## PtNiSi in P4/nmm, indium dopant on a silicon site, 1-in-8 replacement
BEEF-vdW results
density of states N(E) averaged over approximately EF ± 0.4 eV: 0.211 states/eV per atom

## Ta2Nb4C3 in Cm, neutral missing niobium atom (site 3 of 4), 27-atom simulation cell
DFT (PBEsol) results
density of states N(E) averaged over approximately EF ± 0.4 eV: 0.498 states/eV per atom

## TiRuIrSn in I-4m2, aluminum dopant on a tin site, 1-in-8 replacement
HISS results
remark: doubtful: the cell isn't fully relaxed
density of states N(E) averaged over approximately EF ± 0.4 eV: 0.185 states/eV per atom

## ordered Hf2In0.5Ga0.5C in C2/m
DFT (PBEsol) results
density of states N(E) averaged over approximately EF ± 0.4 eV: 0.290 states/eV per atom
mixing energy relative to Hf2GaC and Hf2InC in the P63/mmc structure: 10.66 meV/atom

## ordered Ge0.5Si5.5C in Cm, neutral missing carbon atom (site 1 of 2), 28-atom simulation cell
MS-PBEl results
remark: doubtful: a label or description may not fit the structure that was computed
density of states N(E) averaged over approximately EF ± 0.4 eV: 0.131 states/eV per atom

## Cu5Al in P3m1, Zn substituting for Al (site 1 of 2), 25% Zn
DFT (r2SCAN) results
density of states N(E) averaged over approximately EF ± 0.4 eV: 0.295 states/eV per atom

## In3Bi3Se7S in R3m
DFT (r2SCAN) results
density of states N(E) averaged over approximately EF ± 0.4 eV: 0.240 states/eV per atom
mixing energy relative to In3Bi3Se8 and In3Bi3S8 in the R-3m structure: 2.103 meV/atom

## TiIrAl3 in Pm-3m, neutral missing iridium atom, 30-atom simulation cell
DFT (LDA) results
density of states N(E) averaged over approximately EF ± 0.4 eV: 0.881 states/eV per atom
total magnetic moment per cell: 0.001 μB
largest single-site spin moment (m_max): 0.001 μB